First-principles data

Q: What does r2SCAN+rVV10 give for GaInSbAs [P3m1]?
A: The formation energy from the elements is -0.3 eV/atom.

Q: What does DFT-r2SCAN give for Ir3AuSn4 [Pmn21]?
A: The formation energy from the elements is -0.2 eV/atom.

Q: What does DFT-r2SCAN give for nickel platinum phosphide (NiPtP6) [C2/m]?
A: The formation energy from the elements is -0.4 eV/atom.

Q: What does DFT-r2SCAN give for Rh4Pd2Pt intermetallic [R-3m]?
A: The formation energy from the elements is 0.0 eV/atom.